compound & symmetry & system & theory & remark & principal ²⁷Al hyperfine coupling of smallest magnitude [MHz] & ²⁷Al principal hyperfine constant A$_{ii}$ (middle in magnitude) [MHz] & principal ²⁷Al hyperfine coupling of largest magnitude [MHz] \\
\hline
α-aluminum oxide & R$\bar{3}$c & La substitutional on Al next to a Ga substitutional on Al (La$_\text{Al}$–Ga$_\text{Al}$), charge +2, spin 1, about C1 symmetry, nucleus: Al with 6 O at 1.78 to 2.24 Å, 6.63 Å from the atom with the most spin & HSE06 & the isotropic part lacks core polarization & -9.58 & -9.95 & -10.4 \\